Simulation summary

* H2(a) → 2 H(a) over Ir(111) predosed with O to 9.7 atoms/nm², 1.03 nm² cell: RPBE//rev-vdW-DF2 (remark: the layer rearranges into a higher form than its reference, and a lower one may exist; the barrier may be too high, as the path starts above the reactants' lowest state; a stray imaginary mode, so a lower structure may lie near; the search may have missed a lower arrangement of the layer; DFT didn't follow the whole path) reverse activation barrier from the separately adsorbed products 0.33 eV
* surface reaction Co(CO)(NO)(ads) → Co(NO)(ads) + CO(ads) on Co/Si-terminated CoSi(100) with preadsorbed Si at a coverage of 15.4 nm⁻², 1.17 nm² cell: r2SCAN+rVV10//rev-vdW-DF2 (remark: the same calculation in rev-vdW-DF2 missed its lab check on clean surfaces' barriers; the surface itself rearranges; the slab's lower magnetic state isn't used) reverse activation barrier from the separately adsorbed products 1.33 eV
* HCl* dissociation into Cl* and H* on O-precovered, Si-terminated tetragonal MoSi2(112) (14.5 O/nm²), 1.24 nm² cell: r2SCAN+rVV10//rev-vdW-DF2 (remark: the same calculation in rev-vdW-DF2 missed its lab check on clean surfaces' barriers; the surface itself rearranges; the layer rearranges into a higher form than its reference, and a lower one may exist; the layer has a lower arrangement that the search missed; may include a further rebuilding of the surface) reverse activation barrier from the separately adsorbed products 2.26 eV
* splitting of surface-bound HCl into chlorine and hydrogen adatoms on the (110) face of molybdenum precovered with 8.0 nitrogen atoms per square nanometer, 1.12 nm² cell: rev-vdW-DF2 (remark: this method missed its lab check on clean surfaces' barriers) reverse activation barrier from the separately adsorbed products 1.71 eV
* reaction HBr* → Br* + H* on Si-terminated C54-TiSi2(111) precovered with 8.8 Br per nm², 1.36 nm² cell: rev-vdW-DF2 (remark: this method missed its lab check on clean surfaces' barriers; the surface itself rearranges; the layer has a lower arrangement that the search missed; the layer rearranges into a higher form than its reference, and a lower one may exist; the search may have missed a lower arrangement of the layer; may include a further rebuilding of the surface; the layer is metastable) reverse activation barrier from the separately adsorbed products 2.07 eV
* H2O(a) → OH(a) + H(a) on Al-terminated RuAl(100) predosed to a coverage of 20.5 O atoms/nm², 1.07 nm² cell: RPBE//rev-vdW-DF2 (remark: the surface itself rearranges; an adsorbed state may be short-lived; the layer rearranges into a higher form than its reference, and a lower one may exist; the layer has a lower arrangement that the search missed; the barrier may be too high, as the path starts above the reactants' lowest state; may include a further rebuilding of the surface) reverse activation barrier from the separately adsorbed products 3.86 eV
* N2H4* + O* → NH2NH* + OH* over Ru(0001) at an O precoverage of 5.9 per nm², 1.02 nm² cell: RPBE//rev-vdW-DF2 reverse activation barrier from the separately adsorbed products 0.41 eV, energy of the transition state less that on the clean surface, both relative to the gas 0.43 eV
* the reaction SiH4* → SiH3* + H* on Rh(111) precovered with 9.9 Si per nm², 1.01 nm² cell: RPBE//rev-vdW-DF2 reverse activation barrier from the separately adsorbed products 1.30 eV, energy of the transition state relative to the gas-phase reactant 0.49 eV
* splitting of AlH(CH3)2* into AlH(CH3)* and CH3* on the aluminum-terminated (001) face of theta-CuAl2 already bearing 2.2 acetylacetonate groups per square nanometer, 1.83 nm² cell, acac: acetylacetonate: RPBE//rev-vdW-DF2 (remark: the surface itself rearranges; the layer rearranges into a higher form than its reference, and a lower one may exist; the layer has a lower arrangement that the search missed; counts from the reactant's rearranged layer; the top lies below the separated reactants or products) reverse activation barrier from the separately adsorbed products -0.34 eV
* reaction Si2H6* → SiH3SiH2* + H* on Si-terminated CoSi2(111) precovered with 6.3 CH2CHCH2 per nm², 1.12 nm² cell: r2SCAN+rVV10//rev-vdW-DF2 (remark: the same calculation in rev-vdW-DF2 missed its lab check on clean surfaces' barriers; the surface itself rearranges; the layer rearranges into a higher form than its reference, and a lower one may exist; the search may have missed a lower arrangement of the layer; the barrier may be too low, as DFT didn't follow the whole path; a lower path may have been missed) reverse activation barrier from the separately adsorbed products 1.58 eV
* reaction Ni(CH2CHCH2)(Cp)* → Ni(cyclo[CCHCHCHCH])(CH2CHCH2)* + H* on Al/Ni-terminated NiAl(110) precovered with 3.2 I per nm², 0.94 nm² cell: r2SCAN+rVV10//rev-vdW-DF2 (remark: the same calculation in rev-vdW-DF2 missed its lab check on clean surfaces' barriers; the layer rearranges into a higher form than its reference, and a lower one may exist) reverse activation barrier from the separately adsorbed products 1.53 eV
* reaction O2* → 2 O* on Ru/Si-terminated CsCl-type RuSi(110) precovered with 13.4 O per nm², 0.97 nm² cell: rev-vdW-DF2 (remark: this method missed its lab check on clean surfaces' barriers; the surface itself rearranges; the layer rearranges into a lower form than its reference; the layer has a lower arrangement that the search missed; the layer rearranges into a higher form than its reference, and a lower one may exist; may include a further rebuilding of the surface; the path may rise further; only an estimate, as no saddle converged) reverse activation barrier from the separately adsorbed products 3.75 eV